We ran r²SCAN on MnPt5 in Cmmm and found that its formation energy is -0.4 eV per atom.